DFT results

Formula	Space group	System	Functional	Remark	Result	observed
WTe2	Pmn21	sheet, 2 layers	PBE	doubtful: the average over energy may be far from the value at the Fermi level itself, and can even change the other way	D(E) averaged from about 0.2 eV below to about 0.2 eV above EF 0.191 states/eV per atom	-
B20 manganese silicide	-	-	PBEsol	-	D(E) averaged from about 0.2 eV below to about 0.2 eV above EF 0.656 states/eV per atom; DOS spin polarization near EF -46.71 %; maximum local spin moment 1.016 μB	ordered moment = 0.4 μB (B20, for Mn, approximate, low-temperature helical phase)
AuCu3-type Sn3Y	Pm-3m, no. 221	(111) face, 8.0 Å film	PBEsol	doubtful	D(E) averaged from about 0.2 eV below to about 0.2 eV above EF 0.502 states/eV per atom	-
HfZrCN	R3m	(11-20) surface, 9.7 Å film	PBEsol	doubtful	D(E) averaged from about 0.2 eV below to about 0.2 eV above EF 0.363 states/eV per atom	-
trigonal NiCuTe2	P-3m1, no. 164	(10-10) face, 3.6 Å film	PBE	-	D(E) averaged from about 0.2 eV below to about 0.2 eV above EF 0.742 states/eV per atom	-
alpha-moly disilicide	-	-	PBEsol	-	D(E) averaged from about 0.2 eV below to about 0.2 eV above EF 0.088 states/eV per atom	-
cubic Cu2Co	Fm-3m, no. 225	(111) face, 6.4 Å film	PBEsol	doubtful: the cells may differ in a second way, such as a distortion that only some of them made, so their differences needn't come from the stated change	D(E) averaged from about 0.2 eV below to about 0.2 eV above EF 1.870 states/eV per atom; DOS spin polarization near EF -81.67 %; maximum local spin moment 1.773 μB	-
β-nickel monohydride	-	(001) face, 5.6 Å film	PBEsol	doubtful	D(E) averaged from about 0.2 eV below to about 0.2 eV above EF 0.592 states/eV per atom	-
tetragonal WHfTe8	P422, no. 89	-	PBEsol	-	D(E) averaged from about 0.2 eV below to about 0.2 eV above EF 0.277 states/eV per atom; VRH shear modulus G 22.26 GPa; E_Hill 56.13 GPa; single-crystal elastic constant C11 89.23 GPa; single-crystal elastic constant C12 19.41 GPa; single-crystal elastic constant C13 13.19 GPa	-
tetragonal InCr2	I4/mmm, no. 139	(110) face, 6.4 Å film	PBEsol	-	D(E) averaged from about 0.2 eV below to about 0.2 eV above EF 1.111 states/eV per atom	-
Lu2AlGaB8	Amm2	(010) surface, 13.8 Å film	r2SCAN	-	D(E) averaged from about 0.2 eV below to about 0.2 eV above EF 0.254 states/eV per atom	-
orthorhombic Co5Ir	Cmmm, no. 65	(010) face, 5.3 Å film	PBEsol	-	D(E) averaged from about 0.2 eV below to about 0.2 eV above EF 1.904 states/eV per atom; DOS spin polarization near EF -49.41 %; maximum local spin moment 1.889 μB	-
tetragonal Co2SrAs2	I4/mmm, no. 139	(101) face, 11.1 Å film	PBE	-	D(E) averaged from about 0.2 eV below to about 0.2 eV above EF 0.833 states/eV per atom	-
monoclinic ordered Ga0.5Al0.5	Cm, no. 8	-	PBE	-	D(E) averaged from about 0.2 eV below to about 0.2 eV above EF 0.389 states/eV per atom	-
orthorhombic NbZrHfN3	Imm2, no. 44	(010) face, 6.8 Å film	PBEsol	-	D(E) averaged from about 0.2 eV below to about 0.2 eV above EF 0.312 states/eV per atom	-
MnP-type nickel monogermanide	-	(100) face, 5.3 Å film	LDA	doubtful	D(E) averaged from about 0.2 eV below to about 0.2 eV above EF 0.525 states/eV per atom	-
rhombohedral tantalum(IV) sulfide	R-3m, no. 166	two-dimensional (2D) nanosheet, 4 layers	PBE+D3(BJ)	-	D(E) averaged from about 0.2 eV below to about 0.2 eV above EF 0.476 states/eV per atom	-
titanium monosilicide	-	(010)-cut slab, about 12 Å thick, with Ta for the outermost Ti	PW91	-	D(E) averaged from about 0.2 eV below to about 0.2 eV above EF 0.658 states/eV per atom	-
Cu2Sb-type MnAlGe	P4/nmm	(100) surface, 5.8 Å film	PBE	-	D(E) averaged from about 0.2 eV below to about 0.2 eV above EF 0.798 states/eV per atom; DOS spin polarization near EF -22.49 %; maximum local spin moment 2.789 μB	-
monoclinic NiKS2	C2/c, no. 15	-	PBE	-	D(E) averaged from about 0.2 eV below to about 0.2 eV above EF 0.625 states/eV per atom	-
orthorhombic PbMg	Pmma, no. 51	(100) face, 13.3 Å film	PBE	doubtful: the k-mesh, or the interpolation on it, may be too coarse	D(E) averaged from about 0.2 eV below to about 0.2 eV above EF 0.413 states/eV per atom	-
tetragonal ordered Hf0.2Zr0.8N	I4/m, no. 87	(001) face, 9.1 Å film	vdW-DF-C09	doubtful	D(E) averaged from about 0.2 eV below to about 0.2 eV above EF 0.407 states/eV per atom	-
TiPtSi2	Pmc21	(010) surface, 4.7 Å film	PBE	-	D(E) averaged from about 0.2 eV below to about 0.2 eV above EF 0.770 states/eV per atom	-
HfTiSi2	Pmn21	(100) surface, 5.6 Å film	AM05	-	D(E) averaged from about 0.2 eV below to about 0.2 eV above EF 0.526 states/eV per atom	-
tetragonal PtBaSi3	I4mm, no. 107	-	r2SCAN+rVV10	-	D(E) averaged from about 0.2 eV below to about 0.2 eV above EF 0.328 states/eV per atom	-
MnSe	P63/mmc	(10-10) surface, 9.8 Å film	PBEsol	not the ground state	D(E) averaged from about 0.2 eV below to about 0.2 eV above EF 0.585 states/eV per atom; DOS spin polarization near EF 11.63 %; maximum local spin moment 3.734 μB	-
hexagonal PbTaS2	P6_3/mmc, no. 194	(11-20) face, 8.4 Å film	PBE	doubtful	D(E) averaged from about 0.2 eV below to about 0.2 eV above EF 0.589 states/eV per atom	-
monoclinic SnHfTe3S	Pm, no. 6	-	r2SCAN+rVV10	doubtful	D(E) averaged from about 0.2 eV below to about 0.2 eV above EF 0.222 states/eV per atom	-
B2 cobalt monoaluminide	-	(110) face, 10.0 Å film	revPBE	-	D(E) averaged from about 0.2 eV below to about 0.2 eV above EF 0.582 states/eV per atom	-
rock-salt scandium monocarbide	Fm-3m, no. 225	(001) face, 9.3 Å film	r2SCAN	-	D(E) averaged from about 0.2 eV below to about 0.2 eV above EF 0.772 states/eV per atom	-
2H-vanadium(IV) sulfide	P6_3/mmc, no. 194	two-dimensional (2D) nanosheet, 4 layers	r2SCAN	-	D(E) averaged from about 0.2 eV below to about 0.2 eV above EF 0.134 states/eV per atom; DOS spin polarization near EF -34.89 %; maximum local spin moment 1.009 μB	-
L12 Fe3Pt	Pm-3m	-	PBEsol	-	D(E) averaged from about 0.2 eV below to about 0.2 eV above EF 1.106 states/eV per atom; DOS spin polarization near EF -45.39 %; maximum local spin moment 2.620 μB	ordered moment = 2.7 μB (ordered fcc, for Fe)